Computed values

PBE+D3(BJ) run on KYInTaO6 (P4mm), on the lattice of KYBiTaO6 finished: electron band mass = 0.36 m₀
AM05 run on BaPbZr2O6 (Pmm2) finished: electron band mass = 0.69 m₀
PBEsol run on GaB2N2P (P3m1), at 8 GPa finished: electron band mass = 0.41 m₀
PBE run on Cd2TeSe (Cm), -3% uniaxial strain along [010] finished: electron band mass = 0.05 m₀
GFN1-xTB (tight binding) run on W2MoS4Se2 (P3m1), +2% uniaxial strain along [0001], other dimensions held finished: electron band mass = 0.84 m₀
GLLB-SC run on HfTi3O8 (P2), +3% biaxial strain in the (001) plane (remark: doubtful) finished: electron band mass = 3.64 m₀
GLLB-SC run on AuCu2I3 (P3m1) finished: electron band mass = 0.14 m₀
PBE run on ordered In0.4Ga0.4Al0.2P (R3m), at 0.5 GPa finished: electron band mass = 0.09 m₀
PBE run on alumina (Al2O3) (Pna21), +1.5% shear strain between [001] and [010] finished: electron band mass = 0.37 m₀
LDA run on AlBN2 (R3m), +1% uniaxial strain along [0001], other dimensions held finished: electron band mass = 0.42 m₀
PBEsol run on CdZnW2O8 (P2), -1.5% biaxial strain in the (100) plane finished: electron band mass = 1.82 m₀
PBEsol run on germanium phosphide (GeP), atomically thin sheet, -1.2% biaxial strain in its plane (remark: doubtful) finished: electron band mass = 0.27 m₀